| Compound | Space group | System | Functional | Remark | IP [eV] |
|---|---|---|---|---|---|
| CuGaOS | P2$_{1}$/c, no. 14 | (0 0 1) facet, d$_{slab}$ = 14.7 Å | HLE16 | - | 6.50 |
| Cu$_{2}$HgGeS$_{2}$Te$_{2}$ | Fmm2, no. 42 | (1 1 0) facet, d$_{slab}$ = 8.7 Å | SG4 | doubtful: the cells may differ in a second way, such as a distortion that only some of them made, so their differences needn't come from the stated change | 4.62 |
| Pb$_{3}$Zn$_{2}$S$_{2}$Te$_{3}$ | Cm, no. 8 | (0 1 0) facet, d$_{slab}$ = 8.2 Å | r2SCAN+rVV10 | - | 5.06 |
| LaInOSe$_{2}$ | Aem2, no. 39 | (1 1 0) facet, d$_{slab}$ = 10.6 Å | PBEsol | - | 5.34 |
| YScIn$_{2}$N$_{4}$ | P2$_{1}$/m, no. 11 | (0 1 0) facet, d$_{slab}$ = 8.3 Å | LDA | - | 4.29 |
| SrNiH$_{6}$ | R$\bar{3}$m, no. 166 | (11$\bar{2}$0) facet, d$_{slab}$ = 7.0 Å | HSE06 | - | 6.04 |
| CdZn$_{4}$S$_{5}$ | Imm2, no. 44 | (1 0 0) facet, d$_{slab}$ = 7.7 Å | r2SCAN+D4 | - | 6.31 |
| RhClI2 | - | Se substituting for I in a sheet, 1 in 16 | HSE12s | - | 6.73 |
| Sn$_{2}$PtS$_{5}$Se | - | neutral sulfur vacancy (V$_\text{S}$) (site 3 of 5) in a sheet, 27-atom supercell | optB88-vdW | doubtful | 5.64 |
| Ga2SeS | R3m | sheet, 1 layer | rev-vdW-DF2 | doubtful | 6.12 |
| BaVF$_{6}$ | R$\bar{3}$, no. 148 | (11$\bar{2}$0) facet, d$_{slab}$ = 7.4 Å | HSE06 | - | 8.35 |
| LiC$_{2}$HO$_{2}$ | P$\bar{1}$, no. 2 | (0 1 0) facet, d$_{slab}$ = 14.1 Å | LDA | - | 6.54 |
| zircon lutetium orthovanadate | - | (1 0 0) facet, d$_{slab}$ = 3.5 Å | HSE06 | - | 8.10 |
| Sr$_{2}$Sn | Pnma, no. 62 | (0 0 1) facet, d$_{slab}$ = 10.0 Å | SOGGA | - | 2.58 |
| MgGa$_{2}$Te$_{4}$ | R$\bar{3}$m, no. 166 | ultrathin sheet, 1 ML | r2SCAN+rVV10 | - | 4.69 |
| Na$_{4}$InBr$_{5}$ | - | film with its surfaces parallel to the (100) planes, thickness ≈ 14 Å, indexed as {310} in the underlying cubic cell, K substituted for the outermost Na | r²SCAN | - | 3.67 |
| LaYBi$_{2}$ | R$\bar{3}$m, no. 166 | (11$\bar{2}$0) facet, d$_{slab}$ = 4.5 Å | r2SCAN+SOC | - | 4.02 |
| Ag$_{2}$HgSiS$_{3}$Se | Cm, no. 8 | (0 1 0) facet, d$_{slab}$ = 7.9 Å | r²SCAN | - | 6.28 |
| InAlSe$_{2}$ | Cc, no. 9 | (0 1 0) facet, d$_{slab}$ = 13.0 Å | PBEsol | - | 4.93 |
| CdMn$_{2}$Br$_{6}$ | - | substitutional selenium impurity at the bromine site (Se$_\text{Br}$) in a sheet, substituted fraction x = 1/24 | HSE06 | - | 6.82 |
| YInSe$_{3}$ | R3c, no. 161 | (11$\bar{2}$0) facet, d$_{slab}$ = 14.1 Å | PBEsol | - | 5.81 |
| H$_{3}$OBr | - | neutral hydrogen vacancy (V$_\text{H}$) in a sheet, 35-atom supercell | HSE06 | doubtful | 7.96 |
| RbTlI$_{2}$ | R3m, no. 160 | (11$\bar{2}$0) facet, d$_{slab}$ = 12.3 Å | HSE06 | - | 5.62 |
| Fr$_{2}$VOF$_{5}$ | I4mm, no. 107 | (1 0 0) facet, d$_{slab}$ = 12.7 Å | r²SCAN | - | 7.77 |
| lanthanum diarsenide | P2$_{1}$/c, no. 14 | (0 0 1) facet, d$_{slab}$ = 15.2 Å | HISS+SOC | - | 3.92 |
| Ba4SSe3 | R-3m | (11-20) surface, 6.9 Å film | SOGGA | - | 3.50 |
| MgGeN2 | I-42d | (110) surface, 6.6 Å film | r²SCAN | - | 5.46 |
| HfZr$_{2}$S$_{3}$Se$_{3}$ | Cm, no. 8 | ultrathin sheet, 1 ML | TASK | doubtful | 6.26 |
| BiSb3Te6 | Pm | sheet, 1 layer | LDA | - | 5.25 |
| Sn$_{2}$HgS$_{3}$ | I4/mmm, no. 139 | (1 0 0) facet, d$_{slab}$ = 3.9 Å | MVS | - | 5.88 |
| CsNa$_{2}$Bi | P$\bar{3}$m1, no. 164 | (0001) facet, d$_{slab}$ = 11.4 Å | r2SCAN+SOC | - | 1.44 |
| LaFI2 | P63/mmc | sheet, 2 layers | BLYP+D3(BJ) | - | 6.05 |